Computed values

When Be on Si's site next to Sc on Si's site in 4H-SiC [P63mc] (4H polytype, charge 0, spin 1/2, on the quasi-cubic site of Si and the quasi-cubic site of Si, about C1 symmetry, nucleus: Be with 4 C at 1.76 to 1.91 Å, part of the defect, 1.91 Å from the atom with the most spin) is calculated with r²SCAN on HSE06 geometries (remark: the sign means little, as η is near 1), the ⁹Be quadrupole coupling constant is 1.43 MHz.